According to MACE-MPA-0 (machine-learned potential), Cr₇Mo (I4/mmm, tetragonal) (-1% (001) biaxial strain) (remark: without LO-TO splitting) has a highest zone-center phonon of 326 cm⁻¹.